Computed values

r2SCAN+rVV10 run on TaNbAsP in Cm finished: mixing energy relative to Nb2AsP and Ta2AsP in the Cm structure = 0.975 meV atom⁻¹